First-principles data

[r2SCAN meta-GGA] F₆PtTi (space group R3̄): crystal density = 5.42 g/cm³, cohesion energy = 4.57 eV atom⁻¹